Formula, Symmetry, Theory, CaTlSCl–CaTlSBr mixing energy (R3m endmembers as reference) [meV per atom]
Ca2Tl2S2BrCl, Pm, rev-vdW-DF2, 0.721